Simulation summary

| Formula | System | Method | Remark | Shortest V-Cl distance (center to ligand) [Å] | Longest V-Cl distance (center to ligand) [Å] | V-N distance [Å] | Smallest Cl-V-Cl angle [degrees] | Largest Cl-V-Cl angle [degrees] | Smallest Cl-V-N angle [degrees] |
|---|---|---|---|---|---|---|---|---|---|
| gaseous VCl3(NiPr2)⁺ | singlet, cation of: trichloro(diisopropylamido)vanadium | ωB97X-D3(BJ) | the ion is at best metastable | 2.064 | 2.100 | 1.712 | 109 | 111 | 108 |